Simulation summary

[DFT (r2SCAN)] monoclinic CsKLi2ZrSe4 (P2), -3% uniaxial strain along [100]: maximum distance from K to its first-shell neighbors = 4.437 Å, mean lateral strain ε_lat = 0.704 %
[DFT (r2SCAN)] KAgO2 (C2/c), +0.5% biaxial strain in the (001) plane: maximum distance from K to its first-shell neighbors = 2.948 Å, ε_zz (z normal to the (001) plane) = -0.154 %
[DFT (r2SCAN)] orthorhombic ordered RbKSe0.5S0.5 (Pmn21): maximum distance from K to its first-shell neighbors = 3.313 Å